First-principles data

Compound; Symmetry; System; Method; Remark; Result; measured
Tl; Im-3m, no. 229; (1 1 1) facet, 9.2 Å thin film; RPBE; doubtful: it includes the strain energy of another functional's geometry; surface energy σ 0.1 J m⁻²; Tl (phase not stated): mean surface energy 0.56 J/m² (553 K)
Hg2Zn3S4Se; R3m; -; DFT (PBEsol); -; theoretical minimum direct band gap 0.403 eV; -
Al3Cu2Ag; C2, no. 5; -; DFT (PBEsol); -; theoretical VBM–CBM gap 0.0 eV; -
In3Se2S; Cm; -; PBE+D3(BJ); -; average spacing between neighboring layers 8.203 angstrom; -
2H-WSSe; P6_3mc, no. 186; Sb at the Se position, 1-in-8 replacement; DFT (PBEsol); doubtful; "net μ_spin per cell 0.000 μ_B; maximum spin magnetic moment on a single atom 0.000 μ_B"; -
Cd2PI; P3m1; (11-20) surface, 4.3 Å film; DFT (PBE); -; electron affinity (EA) 3.2 eV; -
CoFe3; Immm, no. 71; (0 1 0) facet, 4.0 Å thin film; DFT (r2SCAN); -; WF 4.8 eV; -
ordered Hf0.5Zr0.5O2; Pc, no. 7; (0 1 0) facet, 5.0 Å thin film; DFT (r2SCAN); -; surface energy σ 1.8 J m⁻²; -
CoMnF4; Cmm2, no. 35; O at the F position (next to 2 Co and 1 Mn), 1-in-16 replacement; DFT (PBE); -; "net μ_spin per cell 1 μ_B; maximum spin magnetic moment on a single atom 4.539 μ_B"; -
Al5Ga3P7Sb; Cm; -; rSCAN; doubtful: it includes the strain energy of another functional's geometry; formation enthalpy -0.6 eV/atom; -
Sr2HfZrO6; P21/c; (001) surface, 8.8 Å film; HSE06@PBE; -; ionization energy 7.0 eV; -
Pb2Pd; I4/mcm, no. 140; (1 0 0) facet, 10.5 Å thin film; DFT (PBEsol); doubtful: it includes the strain energy of another functional's geometry; surface energy σ 0.7 J m⁻²; -
MnLaSi; P4/nmm, no. 129; (1 0 0) facet, 8.0 Å thin film; DFT (PBEsol); -; "density of electronic states g(E) within roughly 0.2 eV on either side of the Fermi level 0.972 states/eV per atom; spin polarisation in the vicinity of the Fermi level 1.09 %; maximum spin magnetic moment on a single atom 1.305 μ_B"; -
LaIn3; Pm-3m; (111) surface, 8.2 Å film; DFT (LDA); -; WF 3.8 eV; -
LiNbO3-type MgSiO3; -; -; PBE+D3(BJ); doubtful: it includes the strain energy of another functional's geometry; formation enthalpy -2.7 eV/atom; MgSiO3 (α1): formation enthalpy -1548.9 kJ/mol, or -3.2107 eV/atom (298 K)
wurtzite SiC; -; neutral C vacancy, simulation box of 48 atoms; DFT (PBEsol); doubtful; net μ_spin per cell 2 μ_B; -
Na2KAsO4; I-42m, no. 121; Si at the As position, 1-in-4 replacement; PBE+D3(BJ); -; "net μ_spin per cell 1 μ_B; maximum spin magnetic moment on a single atom 0.265 μ_B"; -
AlAuC2N4; C2/m, no. 12; (0 1 0) facet, 7.9 Å thin film; DFT (PBE); -; surface energy σ 0.1 J m⁻²; -
ordered AlP0.75As0.25; Pm, no. 6; Ge at the Al position (site 5 of 8), doped with 6.25% germanium; DFT (PBEsol); -; "unit-cell edge length a 9.536 angstrom; b-axis lattice constant 3.931 angstrom; unit-cell edge length c 9.553 angstrom; average distance from the dopant site to its 4 nearest neighbors 2.420 angstrom; relative change in volume per atom -0.039 %"; -
Li2TaSbO6; R3; neutral O vacancy (site 2 of 2), 40-atom cell, from the pure elements; DFT (LDA); doubtful; defect formation enthalpy ΔHf 4.4 eV; -
AlScO3; R-3c, no. 167; -; DFT (r2SCAN); -; "directionally averaged hole effective mass (harmonic mean) 0.936 m₀; highest Gamma-point phonon wavenumber of the calculated cell 771.1 cm-1"; -
ordered InP0.6Sb0.4; R3m, no. 160; (11-20) facet, 6.5 Å thin film; DFT (r2SCAN); -; theoretical VBM–CBM gap 0.7 eV; -
YN; -; (001) film, ~7 Å thick, outermost Y replaced by In; DFT (PBEsol); -; "mean nearest-neighbour (NN) spacing 2.364 angstrom; height difference Δz between the highest and lowest atoms 4.752 angstrom; nearest-neighbour distance from a substitution site to the rest of the slab 2.352 angstrom"; -
ordered GaTe0.5S0.5; -; sheet; DFT (PBE); doubtful; electron affinity (EA) 4.0 eV; -
Sn2SiGeO8; Immm, no. 71; -; DFT (PBEsol); -; bulk modulus B0 228 GPa; -
Te6O11Br2; Cmcm; S substituting for Br, 1 in 4; PBE+D3; -; "net μ_spin per cell 1 μ_B; maximum spin magnetic moment on a single atom 0.771 μ_B"; -
Sn3TiBa4O12; Im-3m, no. 229; -; DFT (PBEsol); doubtful: it includes the strain energy of another functional's geometry; formation enthalpy -2.5 eV/atom; -
LaLuY2O6; Cm; -; DFT (PBEsol); -; volume 14 Å³/atom; -
Pd2LaP2; Fmmm, no. 69; -; DFT (PBE); -; density of electronic states g(E) within roughly 0.4 eV on either side of the Fermi level 0.308 states/eV per atom; -
TaWGe2Si2; -; (100) film, about 8 Å thick (on the ordered crystal's own axes); RPBE; doubtful; density of electronic states g(E) within roughly 0.2 eV on either side of the Fermi level 0.682 states/eV per atom; -
hexagonal GeO2; -; (0001) facet, 5.6 Å thin film; DFT (LDA); -; surface energy σ 2.0 J m⁻²; -
antiperovskite TlTi3C; -; neutral C vacancy, simulation box of 35 atoms; DFT (PBEsol); -; density of electronic states g(E) within roughly 0.4 eV on either side of the Fermi level 0.907 states/eV per atom; -